First-principles data

We ran harmonic transition-state theory on r²SCAN+rVV10//rev-vdW-DF2 on the reaction RhH(CO)4* + H* → Rh(CO)4* + H2* on Rh(111) precovered with 9.9 H per nm² (1.01 nm² cell) (remark: the same calculation in rev-vdW-DF2 missed its lab check on clean surfaces' barriers; an adsorbed state may be short-lived; it may split as it lands; the path may rise further; only an estimate, as no saddle converged; the slab's lower magnetic state isn't used; may be too fast, as any rise to the separated fragments isn't counted) and found that its log10 of the forward rate constant in site⁻¹ s⁻¹ at 200 °C and unit coverages is 6.8, its log10 of the forward rate constant in site⁻¹ s⁻¹ at 300 °C and unit coverages is 8.1 and its log10 of the forward rate constant in site⁻¹ s⁻¹ at 400 °C and unit coverages is 9.0.
We ran harmonic transition-state theory on optB88-vdW//rev-vdW-DF2 on Ru(acac)2(CO)₂* → Ru(acac)(CO)₂* + acac* on Ru(0001) with 12.6 Si nm⁻² preadsorbed (1.59 nm² cell, acac: acetylacetonate) (remark: the same calculation in rev-vdW-DF2 missed its lab check on clean surfaces' barriers; the surface itself rearranges; an adsorbed state may be short-lived; the layer has a lower arrangement that the search missed; the search may have missed a lower arrangement of the layer; the path may rise further; only an estimate, as no saddle converged; may be too fast, as any rise to the separated fragments isn't counted) and found that its log10(kf/s⁻¹) at 200 °C is 3.8, its log10(kf/s⁻¹) at 300 °C is 5.3 and its log10(kf/s⁻¹) at 400 °C is 6.3.
When SiH₃Cl* → SiH₃* + Cl* on tetragonal MoSi₂(112), Si-terminated, 1.8 C₆H₆ nm⁻² precoverage (A = 1.65 nm²) is calculated with harmonic transition-state theory on RPBE//rev-vdW-DF2 (remark: the reactant is unbound in this method, so this means little), the log10(kf/s⁻¹) at 200 °C is 3.1, the log10(kf/s⁻¹) at 300 °C is 4.5 and the log10(kf/s⁻¹) at 400 °C is 5.5.
When the elementary step NH₂* → NH* + H* on NH-precovered Ir(111) (7.8 NH/nm²) (A = 1.03 nm²) is calculated with harmonic transition-state theory on optB88-vdW//rev-vdW-DF2 (remark: the same calculation in rev-vdW-DF2 missed its lab check on clean surfaces' barriers; the layer has a lower arrangement that the search missed; the barrier may be far too high, as the path may not begin at the reactant's lowest pose; the barrier may be too low, as DFT didn't follow the whole path), the log10(kf/s⁻¹) at 200 °C is -4.5, the log10(kf/s⁻¹) at 300 °C is -1.5, the log10(kf/s⁻¹) at 400 °C is 0.5 and the log10 of the reverse rate constant in s⁻¹ at 300 °C, per site at unit coverages is 2.8.
We ran harmonic transition-state theory on RPBE//rev-vdW-DF2 on MoO₂Cl₂* → MoO₂Cl* + Cl* on Mo(321) precovered with 7.2 CH₃/nm² (A = 1.11 nm²) (remark: the layer rearranges into a higher form than its reference, and a lower one may exist; the barrier may be too high, as the path starts above the reactants' lowest state; the search may have missed a lower arrangement of the layer; no saddle was found on the path; may be too fast, as any rise to the separated fragments isn't counted) and found that its log10(kf/s⁻¹) at 200 °C is 7.0, its log10(kf/s⁻¹) at 300 °C is 8.2 and its log10(kf/s⁻¹) at 400 °C is 9.1.
We ran harmonic transition-state theory on optB88-vdW//rev-vdW-DF2 on the reaction TiCpCl3* + H* → TiCl3* + CpH* on Si-terminated C54-TiSi2(111) precovered with 13.9 H per nm² (A = 1.36 nm²) (remark: the same calculation in rev-vdW-DF2 missed its lab check on clean surfaces' barriers; the surface itself rearranges; the barrier may be too high, as the path starts above the reactants' lowest state; the layer rearranges into a higher form than its reference, and a lower one may exist; may include a further rebuilding of the surface; only an estimate, as no saddle converged; may be too fast, as any rise to the separated fragments isn't counted; further bonds break past the saddle) and found that its log10 of the forward rate constant in site⁻¹ s⁻¹ at 200 °C and unit coverages is -32.1, its log10 of the forward rate constant in site⁻¹ s⁻¹ at 300 °C and unit coverages is -24.3 and its log10 of the forward rate constant in site⁻¹ s⁻¹ at 400 °C and unit coverages is -18.7.
We ran harmonic transition-state theory on RPBE//rev-vdW-DF2 on the reaction Ni(tmeda)Cl* + AlH3Cl* → NiH(tmeda)Cl* + AlH2Cl* on Al-terminated Ni2Al3(10-11) (tmeda: tetramethylethylenediamine) (remark: the barrier may be far too high, as the path may not begin at the reactant's lowest pose; only an estimate, as no saddle converged) and found that its log10 of the forward rate constant in site⁻¹ s⁻¹ at 200 °C and unit coverages is 4.6, its log10 of the forward rate constant in site⁻¹ s⁻¹ at 300 °C and unit coverages is 6.1, its log10 of the forward rate constant in site⁻¹ s⁻¹ at 400 °C and unit coverages is 7.1 and its log10 of the reverse rate constant in s⁻¹ at 300 °C, per site at unit coverages is 6.7.
When decomposition of adsorbed CH₃CH₂CCHCCHCH to adsorbed CHCHCCHC and adsorbed C₂H₅ on Co/Si-terminated CoSi₂(110) is calculated with harmonic transition-state theory on rev-vdW-DF2 (remark: this method missed its lab check on barriers), the log10(kf/s⁻¹) at 200 °C is -1.7, the log10(kf/s⁻¹) at 300 °C is 0.8, the log10(kf/s⁻¹) at 400 °C is 2.6 and the log10 of the reverse rate constant in s⁻¹ at 300 °C, per site at unit coverages is 5.6.